DFT results

Ba4Ag2Ga (R-3m), neutral Ga vacancy, 28-atom cell | HSE12 | D(E) averaged from about 0.4 eV below to about 0.4 eV above E$_{F}$ 0.579 states/eV per atom
orthorhombic La$_{3}$Ga$_{3}$Ge (Imm2), $\mathrm{Ga_{Ge}}^{0}$ defect, 35-atom cell | r2SCAN+SOC | D(E) averaged from about 0.4 eV below to about 0.4 eV above E$_{F}$ 0.671 states/eV per atom